Calculated properties

Crystal, Symmetry, Case, Functional, Remark, ω_max(Γ) [cm⁻¹]
AuScCl4, "C2/m, #12", -, PET-MAD-S 1.6+D3(BJ) (machine-learned potential), without LO-TO splitting, 322
ScYN2, "P4/mmm, #123", -, PBEsol, without LO-TO splitting, 525
B2 CuPd, Pm-3m, +2% biaxial strain in the (001) plane, SevenNet-0 (machine-learned potential), without LO-TO splitting, 194
GaBAsSb, "R3m, #160", -, SevenNet-l3i5 (machine-learned potential), without LO-TO splitting, 555